orthorhombic ZnCaSrN₂ (Cmcm) | r²SCAN (remark: doubtful: it includes the strain energy of another functional's geometry) | formation energy -0.79 eV/atom